DFT results

Crystal, System, Theory, Remark, Shortest Si-Ni bond distance [Å], d_max(Si–Ni) [Å], d(Si–Si) [Å], Bond length between surface Si and adsorbate I [Å]
"bare NiSi(010), in the setting Pnma, whose b is the shortest axis", "surface Si atom (bonded to 4 Ni and Si, and to I of the adsorbate; 0.1 Å above the adsorbate-free surface's top heavy atom) beside reacted SiH2I2 (split into SiH2 (on Ni and Si), I (on Ni) and I (on Si)), coverage 0.89 per nm²", r2SCAN+rVV10, "the thin slab distorts; the surface is metastable, as it has a lower form; other products may be lower", 2.26, 2.40, 2.48, 2.55